First-principles data

the gas-phase dissociation InHMe2⁺ → InHMe + CH3⁺ was studied in ωB97M-V//ωB97X-D3(BJ) (remark: not checked against measurements), where its dissociation energy at 0 K equals 4.11 eV. inward diffusive transport of hydrogen at the aluminum termination of θ-CuAl2(001) (the most weakly bound atom of an adsorbed layer of 9.6 H atoms/nm² (7 per cell), with the others left on the surface, from its most stable site on the surface to that up to 2.15 Å deep, no tunneling) was studied in r²SCAN+rVV10 + harmonic transition-state theory on rescaled rev-vdW-DF2 geometries and vibrations (remark: not checked against measurements; the saddle leads to a state with another adatom moved), where its log10 of the rate constant in s⁻¹ (200 °C) equals 5.9, its log10 of the rate constant in s⁻¹ (300 °C) equals 7.2 and its log10 of the rate constant in s⁻¹ (400 °C) equals 8.0.